Calculated properties

Calculations on Y₄SiSbTe₂ (P2/m, no. 10) with HSE06 yield a ΔH_f of -1.44 eV per atom.
With MS2, we obtain for MgNiO₃ (R3̄, no. 148) (remark: doubtful: it includes the strain energy of another functional's geometry) a ΔH_f of -1.70 eV per atom.
Calculations on Ta3Ti2Tl3 (Amm2) with r2SCAN (remark: doubtful: it includes the strain energy of another functional's geometry) yield a ΔH_f of 0.30 eV per atom.
With r2SCAN, we obtain for Pd₃AuCu (C2/c, no. 15) a ΔH_f of -0.09 eV per atom.
With r2SCAN, we obtain for W₆PdIr (Pm3̄, no. 200) a ΔH_f of 0.12 eV per atom.
With PET-OMAD-S (machine-learned potential), we obtain for MgSc₂Pt₂ (P4/mbm, no. 127) a ΔH_f of -1.00 eV per atom.
Calculations on Nb₃Se₁₂I (P4/mnc, no. 128) with LDA (remark: doubtful: it includes the strain energy of another functional's geometry) yield a ΔH_f of -0.60 eV per atom.
Calculations on In₆GaN₇ (I4̄m2, no. 119) with PET-MAD-S 1.6 (machine-learned potential) yield a ΔH_f of -0.17 eV per atom.
With MACE-MPA-0 (machine-learned potential), we obtain for BaGeAs₂ (I4̄2d, no. 122) a ΔH_f of -0.57 eV per atom.
With PBEsol, we obtain for Ba₂ZnNAs (P2₁/m, no. 11) a ΔH_f of -0.80 eV per atom.
With vdW-DF3-opt2, we obtain for Ti₈Si₂C₃N (Cm, no. 8) (remark: doubtful: it includes the strain energy of another functional's geometry) a ΔH_f of -1.02 eV per atom.
With PBEsol, we obtain for Hf3Rh2NiGa3 (P-62m) a ΔH_f of -0.79 eV per atom.
Calculations on In₄Sb₃P (P4̄3m, no. 215) with r2SCAN yield a ΔH_f of -0.24 eV per atom.
Calculations on Ca₃Mg₄Y₂ (P3̄m1, no. 164) with LDA (remark: doubtful: it includes the strain energy of another functional's geometry) yield a ΔH_f of -0.01 eV per atom.
Calculations on Pb₃GeSn₈S₈Te₂Se₂ (Cm, no. 8) with r2SCAN yield a ΔH_f of -0.41 eV per atom.
Calculations on ZrCo₆Si₆ (P6/mmm, no. 191) with PBEsol yield a ΔH_f of -0.69 eV per atom.